Simulation summary

Mg$_2$TeS (space group Pna2$_1$) | HSE | calculated E$_{gap}$ 3.66 eV